Computed values

| formula | space group | functional | result |
|---|---|---|---|
| RbCsI₂O₆ | Pm, no. 6 | SevenNet-0 (machine-learned potential) | formation energy per atom -1.0 eV per atom |
| boron monoselenide | R3m, no. 160 | SCAN+rVV10 | theoretical direct band gap 3.364 eV |